| Compound | Space group | Functional | Result |
|---|---|---|---|
| Ag7PbF12 | Cm | DFT-r2SCAN | saturation magnetization 0.11 T; spin polarization P at the Fermi energy -100 % |
| Pd4Pt4Au | I4/mmm | DFT-r2SCAN | saturation magnetization 0.24 T; spin polarization P at the Fermi energy -41 % |
| Ru2ZnGe | P4/mmm | DFT-r2SCAN | saturation magnetization 0.14 T; spin polarization P at the Fermi energy -46 % |
| Cr21Fe2C6 | Fm-3m | DFT-r2SCAN | saturation magnetization 0.005 T; spin polarization P at the Fermi energy 36 % |
| CeIn2GaCl6 | P21/c | r2SCAN+U | saturation magnetization 0.037 T |
| La11In6Ge4 | I4/mmm | DFT-r2SCAN | saturation magnetization 0.016 T; spin polarization P at the Fermi energy -24 % |
| U2N3H | C2/m | DFT-r2SCAN | saturation magnetization 0.31 T; spin polarization P at the Fermi energy 100 % |
| HgIn2PaI6 | R3 | r2SCAN+rVV10 | saturation magnetization 0.025 T |
| Mn5(PO4)2(P2O7)2 | P21/c | r2SCAN+U | saturation magnetization 0.56 T; spin polarization P at the Fermi energy 100 % |
| Nb6FeGa2 | P-62m | DFT-r2SCAN | saturation magnetization 0.031 T; spin polarization P at the Fermi energy 7 % |
| Sr4Cu3Si | Pmm2 | DFT-r2SCAN | saturation magnetization 0.018 T; spin polarization P at the Fermi energy -10 % |
| Ti6IrGa3 | P21/m | DFT-r2SCAN | saturation magnetization 0.016 T; spin polarization P at the Fermi energy -28 % |
| Y4Mg3Zn | P4/mmm | DFT-r2SCAN | saturation magnetization 0.025 T; spin polarization P at the Fermi energy 5 % |
| Ti2MnRh3 | P4/mmm | DFT-r2SCAN | saturation magnetization 0.66 T; spin polarization P at the Fermi energy 1 % |
| VFePd4 | Pmmm | DFT-r2SCAN | saturation magnetization 0.29 T; spin polarization P at the Fermi energy -42 % |
| Ba7Ru4O15Br2 | R-3m | DFT-r2SCAN | saturation magnetization 0.045 T; spin polarization P at the Fermi energy 100 % |
| CuC10N2H8Br4 | P-1 | r2SCAN+rVV10 | saturation magnetization 0.034 T |
| Ni5Pt4 | I4/mmm | DFT-r2SCAN | saturation magnetization 0.59 T; spin polarization P at the Fermi energy -75 % |
| RhPd14Ag | Amm2 | DFT-r2SCAN | saturation magnetization 0.33 T; spin polarization P at the Fermi energy -69 % |
| Ca4PuTe5 | I4/mmm | r2SCAN+rVV10 | saturation magnetization 0.22 T; spin polarization P at the Fermi energy 68 % |
| Li4FeP6O18 | P1 | r2SCAN+U | saturation magnetization 0.13 T |
| Mn6Ge5 | C2/m | DFT-r2SCAN | saturation magnetization 0.11 T; spin polarization P at the Fermi energy 8 % |
| BaSc(BO3)2 | C2/c | DFT-r2SCAN | saturation magnetization 0.087 T |
| Mg6Co2In | Immm | DFT-r2SCAN | saturation magnetization 0.17 T; spin polarization P at the Fermi energy -14 % |